Simulation summary

Zn on Ti's site in amorphous Ti35Al15N50, mean over sites by PBEsol on r2SCAN geometries (remark: not checked against measurements; a learned potential made the glass; other atoms move most in some hops; only 2 sites gave a value; sites were chosen for an easy hop of the host's atom) => migration energy for exchange with a neighbouring Ti vacancy 0.52 eV
P on Ti's site in amorphous TiB2, mean over sites by RPBE on r2SCAN geometries (remark: not checked against measurements; a learned potential made the glass; some hops end in hardly any well; sites were chosen for an easy hop of the host's atom) => migration energy for exchange with a neighbouring Ti vacancy 0.56 eV